| crystal | space group | case | functional | remark | result |
|---|---|---|---|---|---|
| bare NiSi(010), in the setting Pnma, whose b is the shortest axis | - | Si atom (bonded to 3 H and Cl, and to Si of the surface) of intact adsorbed SiH3Cl, coverage 0.89 per nm² | r2SCAN on r2SCAN+rVV10 geometries | the thin slab distorts; the surface is metastable, as it has a lower form; partly dissociated, with a bond stretched by over 18%; at best metastable, as a reacted form is lower | ground-state QTAIM charge of Si 1.68 e; Bader charge on core-ionised Si, counting the hole's positive charge 0.55 e; Bader electrons gained by the adsorbate upon core-hole creation (overestimates the charge transfer) 1.09 |
| Si(100)-(2×1):Cl (one Cl on each dimer atom) with 1.7 Cl per nm² replaced by F | - | reaction Cl(surface) + 1/2 F2(g) → F(surface) + 1/2 Cl2(g), 1.18 nm² cell | RPBE//r2SCAN+rVV10 | r2SCAN+rVV10 missed its lab check on metals | mean reaction energy between zero coverage and this coverage -2.07 eV |
| HF adsorbed on amorphous SiO2 with 4.1 F per nm² | - | coverage 0.69 per nm², intact | CCSD(T)-corrected RPA+rSE//r2SCAN+rVV10 | not checked against measurements; one small patch, and a learned potential made the glass; the surface is metastable, as it has a lower form | adsorption energy, defined as E(adsorbate/surface) − E(surface) − E(free adsorbate) -0.29 eV |
| InGaZnO4 (amorphous, low density, 5.24 g/cm³) | - | Zn atom (bonded to 4 O at 1.96 to 2.08 Å), defect-free, quenched sample 8 | r2SCAN with semicore states | such values missed their lab check; a learned potential made the glass | C_Q(⁶⁷Zn) 24.4 MHz |
| beta-Si3N4 (0001) surface bearing 6.0 NH2 and 6.0 NH per nm² | - | etch step (*N)2(*NH)SiF + COF2(g) → (*N)2SiF2 + *NH(COF) (COF2 breaking the Si-N back bond (to *NH)), 1.50 nm² cell | HSE06-D3(BJ)//r2SCAN+rVV10 | not checked against measurements | energy of adsorption before the reaction step (negative if bound) -0.31 eV; reaction energy from the separated reactants to the product 1.71 eV |
| Ta substitution at Mo paired with a neighbouring H adatom, free-standing 2D 2H-MoSe2 | - | - | r2SCAN+rVV10 | the same atoms are lower as another defect; not checked against measurements | association energy (neutral pair from neutral constituents, energy released on pairing) 1.24 eV |
| amorphous In-Ga-Zn oxide (In:Ga:Zn = 2:2:1) | - | Zn atom (bonded to 5 O; 3.27 Å from the defect) at interstitial H (charge -1; as a hydroxyl; nearest metals Zn at 2.5 Å, In at 2.7 Å, Zn at 2.7 Å, In at 3.0 Å and Ga at 3.1 Å) | HSE06 on r2SCAN geometries | such values missed their lab check; a learned potential made the glass; metals trap two of the electrons, and in HSE06 such forms are almost never as stable as charge +1; the sign means little, as η is near 1 | C_Q(⁶⁷Zn) 19.1 MHz |
| alpha-aluminum(III) oxide | - | point defect As(Al), charge +1, spin 1/2, about C3 symmetry, nucleus: As with 6 O at 1.93 to 2.00 Å, part of the defect and with the most spin | DD-PBE0 on HSE06 geometries | this charge is never the stable one; the isotropic part lacks core polarization | isotropic hyperfine coupling to arsenic-75 8646 MHz; axial hyperfine interaction parameter b for ⁷⁵As (where A∥ = a + 2b) 3.20 MHz |
| aqueous ligand exchange reaction [MoO2(O2)2]²⁻ + H2O2 → [MoO(O2)3]²⁻ + H2O | - | ligand, in any protonation state: peroxide | ωB97M-V/SMD//B3LYP-D4 with no outer waters | not checked against measurements, and ωB97M-V/SMD's mean absolute error on binding constants is 8.1 log units | decimal logarithm of the equilibrium constant K at 25 °C 1.7; Δ_rG° at 25 °C -9.5 kJ mol⁻¹ |
| orthorhombic antipolar Hf0.5Zr0.5O2 (space group No. 61, Pbca) containing aluminum on 6.25% of its cation sites and charge-balancing oxygen vacancies on 1.56% of its O sites | - | clamped to the polar phase's (111) plane at -3% biaxial strain, in its own lowest orientation, one quasi-random Hf15Zr15Al2O63 cell | r2SCAN+rVV10 | not checked against measurements | shortest pseudocubic lattice parameter 4.940 angstrom; second-longest pseudocubic lattice parameter 5.015 angstrom; largest of the three pseudocubic cell lengths 5.180 angstrom |
| elemental tantalum | Im-3m | F diffusing interstitially, under 1 bar each of HF and H2, as if the solution stayed dilute and no compound formed | r2SCAN + harmonic transition-state theory | not checked against measurements | log10 permeability in atoms/(m·s) at 100 °C -1.4; log10 permeability in atoms/(m·s) at 400 °C 7.1; log10 permeability in atoms/(m·s) at 800 °C 11.1 |
| the gas-phase dissociative electron attachment e⁻ + InMe2(CH2SiMe3) → InMe(CH2SiMe3) + CH3⁻ | - | - | PBE0-D3(BJ)//ωB97X-D3(BJ) | not checked against measurements | thermodynamic threshold energy at 0 K 2.66 eV |
| TiO2(101) (anatase, initially bare) after HBr adsorption to a surface coverage of 5.2 per square nanometer | - | 1.16 nm² cell | r2SCAN+rVV10 | from a provisional projection | initial-state average ICOHP of the back bonds to Ti left unbroken, for surface O that gains 1 added H neighbours -5.92 eV; bond-averaged ICOHP for intact back bonds from surface O with 1 added H to neighboring Ti, after modification -3.83 eV |
| cyclo-C(CHCH3)CHCHCHCH adsorption structure on Mo(110) | - | - | optB88-vdW//rev-vdW-DF2 | the same calculation in rev-vdW-DF2 missed its lab check on binding energies | harmonic Gibbs free energy of adsorption at 10 Pa and 200 °C -2.13 eV; harmonic Gibbs free energy of adsorption at 10 Pa and 300 °C -1.83 eV; harmonic Gibbs free energy of adsorption at 10 Pa and 400 °C -1.53 eV |
| amorphous form of Ga2O3 | - | O atom (neighbours Ga at 1.87 Å (which has 4 O), Ga at 1.88 Å (5 O), Ga at 2.02 Å (5 O); 2.95 Å from the defect) at an O vacancy holding one H (charge 0; as H on metal; the missing O was bonded to 3 Ga; nearest metals Ga at 1.9 Å, Ga at 2.0 Å, Ga at 3.0 Å, Ga at 3.0 Å and Ga at 3.0 Å) | LAK on r2SCAN geometries | a learned potential made the glass; this form is never the stable one in HSE06 | s-projected atomic spin population (PAW sphere) 0.006 electrons; p-orbital spin population in the atom's PAW sphere 0.061 electrons |
| 4H-carborundum | - | point defect Ge(C), 4H polytype, hexagonal (h) C site, charge +2, 2 unpaired electrons, no free-carrier scattering, 1e20 defects/cm³, averaged over directions | HSE06 (partly with r2SCAN force constants) + T-matrix and Boltzmann transport | the same calculation in r2SCAN missed its lab check on dopants that give free carriers; the defect's scattering is probably a little low; leaves out scattering by the defect's spin or reorientation; rough, as its electronic state depends on the k-points; the force constants are rough | thermal conductivity (lattice part, 200 K) 88.8 W/m·K; thermal conductivity (lattice part, 400 K) 67.3 W/m·K; thermal conductivity (lattice part, 600 K) 54.8 W/m·K |
| gas-phase dissociative electron attachment e⁻ + SiH(NsBu2) → Si(NsBu2) + H⁻ | - | - | ωB97M-V//ωB97X-D3(BJ) | not checked against measurements | thermodynamic threshold energy at 0 K 2.54 eV |
| elemental rhodium | Fm-3m | free-standing 0.66 nm thick (111) film, 3 atomic layers, with 8 H atoms/nm² adsorbed in an ordered layer on the top face | RPBE on rescaled r2SCAN geometries | functionals differ widely on its moments | DOS at E_F per conductor atom 1.85 states/(eV atom) |
| the reaction CH3C(CH2)NCCHN* → CH2C(CH2)NCCHN* + H* on Ni-terminated δ-Ni2Si(100) (axes b < a < c) | - | - | rev-vdW-DF2 | this method missed its lab check | forward activation barrier from the adsorbed reactant 0.72 eV |
| clean Pt(111) | - | ordered monolayer of the thiol C6H6S (R-SH → RS* + ½ H2, R = phenyl) | rev-vdW-DF2 | this kind of calculation missed its lab check | energetically most favorable coverage on a per-molecule basis (out of 3.75, 4.28 and 5) 3.75 molecules/nm² |
| rutile-structured TiO2 with Sr-for-Ti and F-for-O substitutions (1 and 2, respectively, per 8-f.u. supercell) | - | lowest arrangement found, stress-free, space group Imm2 | r2SCAN+rVV10 | not checked against measurements | normalised weight w_O at the valence band edge 0.97; Ti-projected weight of the conduction band edge 0.90; O-projected weight of the conduction band edge 0.09 |
| an adlayer of OH on Si-terminated hexagonal MoSi2(10-11) | - | 1.07 nm² cell | rev-vdW-DF2 | not checked against measurements; the surface itself rearranges; at best metastable in rev-vdW-DF2 | mean formation energy per adsorbate at 16.9 per nm², against H2O(g) and H2(g) -0.92 eV |
| the gas-phase dissociative ionization e⁻ + Cu(hfac)(vtms) → Cu(hfac)⁺ + SiMe3(vinyl) + 2 e⁻ | - | hfac: hexafluoroacetylacetonato, vtms: vinyltrimethylsilane | ωB97M-V//ωB97X-D3(BJ) | not checked against measurements; the double hybrid and the other functionals disagree | thermodynamic threshold energy at 0 K 10.66 eV |
| Mg-substituted m-phase Hf0.5Zr0.5O2 (P21/c) with a Mg cation fraction of 3.12% and a compensating O-vacancy fraction of 1.56% | - | stress-free, one quasi-random Zr16Hf15MgO63 cell | r2SCAN | not checked against measurements | mean high-frequency relative permittivity 4.63 |
| gaseous Hf(MeCp)Me⁻ | - | doublet, anion of: methyl(methylcyclopentadienyl)hafnium | ωB97X-D3(BJ) | - | shortest center-to-ligand Hf-C distance 2.262 angstrom; longest centre–ligand distance r_max(Hf–C) 2.621 angstrom; C-Hf-MeCp angle 173 degrees |
| intermediate in the gas-phase ligand-exchange reaction IrF6 + SiH2I2 → IrF5I + SiH2FI | - | quartet, whose only reacting bonds are the old Ir-F and the new Si-F | ωB97X-D3(BJ) | - | entropy with respect to the infinitely separated reactants (298 K, 1 bar) -126.3 J/(mol K); sum of Hirshfeld charges on the atoms of the first reactant -0.30 e; α minus β electron population on the first reactant's atoms 2.00 |
| monoclinic HfO2 | P21/c | As on O's site, on the O site with 3 Hf neighbours at a mean 2.08 Å, net spin 1 μB at charge 0 and 0 μB at charge -1 | DD-r2SCAN | one charge is never the lowest (negative U); such barriers missed their lab check, and real ones can be far lower | classical electron-capture energy barrier from the crossing of the configuration-coordinate curves, initial charge 0 0.74 eV; electron capture barrier from Marcus theory (initial charge state 0) 0.74 eV |
| free pair of neutral krypton and barium atoms | - | lowest electronic state found | scalar-relativistic r2SCAN | - | HOMO level at 2.4 Å separation -2.83 eV; HOMO level at 2.6 Å separation -2.85 eV; HOMO level at 2.8 Å separation -2.87 eV; HOMO level at 3 Å separation -2.91 eV; HOMO level at 3.25 Å separation -2.96 eV; HOMO level at 3.5 Å separation -3.02 eV |
| bare W(110) | - | C atom (in C8H23N4Ti; bonded to 3 H and N; one of 6 alike) of reacted Ti(NMe2)4 (split into C8H23N4Ti (on W) and H (on W)), coverage 0.88 per nm² | r2SCAN+rVV10 | other products may be lower | smallest bonded C–H distance 1.09 angstrom; largest bond length d(C–H) 1.10 angstrom; r(C-N) 1.45 angstrom; height relative to the topmost heavy atom of the surface before adsorption 5.2 angstrom |
| rhodium monosilicide | Pnma | Si on Rh's site paired with one Rh vacancy | r2SCAN | not checked against measurements; a lower path may exist | migration volume along b 8.7 Å3; Vineyard attempt frequency along b 0.75 THz; unstable-mode frequency (magnitude) at the saddle point for diffusion along the b axis 2.6 THz |
| free-standing (112) slab of tetragonal (P42/nmc) Hf0.5Zr0.5O2 with 8 cation layers | - | indexed on a 3.6 × 3.6 × 5.2 Å cell, Hf and Zr in alternate planes, with 1 × (3 O replaced by 2 N) on each face per 37 Å² cell | one-shot HSE06 on r2SCAN+rVV10 orbitals and geometries | not checked against measurements | bulk energy of the parent phase with respect to monoclinic P21/c bulk 125.9 meV per cation |
| monoclinic (P21/c) Hf0.5Zr0.5O2 with Y on 6.25% of cation sites and F on 3.12% of anion sites | - | stress-free, one quasi-random Hf15Zr15Y2O62F2 cell | HSE06 | not checked against measurements | shortest pseudocubic lattice parameter 5.168 angstrom; second-longest pseudocubic lattice parameter 5.198 angstrom; largest of the three pseudocubic cell lengths 5.332 angstrom |